First-principles data

compound, case, theory, remark, result
beta-trisilicon tetranitride, "Br_i migration, path: the lowest for long-range travel along one line, charge +1", HSE06, not checked against measurements, lowest principal value of the saddle's elastic dipole less the ground state's orientation average (positive if it expands the crystal) -14.0 eV; middle principal value of the saddle's elastic dipole less the ground state's orientation average (positive if it expands the crystal) -0.5 eV; highest principal value of the saddle's elastic dipole less the ground state's orientation average (positive if it expands the crystal) 7.2 eV
"model SiOCH: methylated a-SiO2, 2.8 Si-CH3 nm⁻², 1.4 OH nm⁻²", "reaction tBuCOOH → C5H10O2(CH3)* (in which the surface's Si-C bond parts, with what it took from the surface in brackets; tBuCOOH = pivalic acid), 1.45 nm² supercell", ωB97M-V//r2SCAN+rVV10, r2SCAN+rVV10 missed its lab check on barriers; one patch of a glass that a learned potential made; the slab may have a lower form, activation barrier (from the adsorbed state) 3.35 eV; transition-state energy (relative to the separated reactants) 2.44 eV
gaseous AlH(OiPr)⁺, "singlet, cation of: hydrido(isopropoxo)aluminium", ωB97X-D3(BJ), -, Hirshfeld charge on the Al atom 1.04 e; Hirshfeld charge on the lone H on the central Al -0.03 e; Hirshfeld charge on the isopropoxo ligand -0.01 e
SiH4* + F* -> SiH3* + HF* step on the Si-terminated Mo3Si(110) slab, -, harmonic transition-state theory on rev-vdW-DF2, this method missed its lab check on barriers, "log10 of the forward rate constant in s⁻¹ (200 °C, per site at unit coverages) -3.7; log10 of the forward rate constant in s⁻¹ (300 °C, per site at unit coverages) -0.7; log10 of the forward rate constant in s⁻¹ (400 °C, per site at unit coverages) 1.4; log10 of the backward rate constant in s⁻¹ (300 °C, per site at unit coverages) 8.1"